DFT results

formula, space group, functional, states at the Fermi level per eV per atom of its element (Mn 3d)
MnBe2, No. 194, r²SCAN, 0.40